Calculated properties

We ran PET-OMAD-S (machine-learned potential) on orthorhombic Mg3Be2Se4Te in Imm2 and found that its lowest ω_opt(Γ) (< 0 if imaginary) is 38.06 1/cm.
When tetragonal Y3Ru2Pb in P4/mmm is calculated with DFT (PBEsol), the lowest ω_opt(Γ) (< 0 if imaginary) is 49.16 1/cm.
We ran SevenNet-0 (machine-learned potential) on Ti3Cu2NiGa2Al in Amm2 and found that its lowest ω_opt(Γ) (< 0 if imaginary) is 93.75 1/cm.
When Al7N2P5 in I-4m2 is calculated with PET-OMat-S (machine-learned potential), the lowest ω_opt(Γ) (< 0 if imaginary) is 80.24 1/cm.
We ran PET-OMat-S (machine-learned potential) on tetragonal La2Co3RuGe4 in P-4m2 and found that its lowest ω_opt(Γ) (< 0 if imaginary) is 84.08 1/cm.
We ran hybrid DFT (HSE06) on tetragonal Sc3Ni2Cd in P4/mmm and found that its lowest ω_opt(Γ) (< 0 if imaginary) is 79.22 1/cm.
We ran DFT (PBEsol) on chalcopyrite LiGaTe2 and found that its lowest ω_opt(Γ) (< 0 if imaginary) is 41.83 1/cm, its relative permittivity εr (electronic contribution, averaged over directions) is 7.577 and its static refractive index n(0) averaged over directions is 2.753.
We ran SevenNet-l3i5 (machine-learned potential) on tetragonal HgHF in P4/nmm and found that its lowest ω_opt(Γ) (< 0 if imaginary) is -895.1 1/cm.